Simulation summary

Crystal	System	Theory	Si-Si Wiberg bond order (bond to the leaving group)	Intrinsic atomic orbital charge on the central Si [e]	Intrinsic atomic orbital charge on the leaving Si [e]
second transition state in the aqueous oxidation of the Si-Si bond of Si(SiH3)2(OH)-SiH3 (a cluster model of silicon) by peracetic acid	3 further explicit waters, etchant at 1 mol/L, multistep oxidation; at this point: Si-O forms, Si-Si breaks and O-O breaks	ωB97M-V/SMD//B3LYP-D4	0.79	0.74	0.32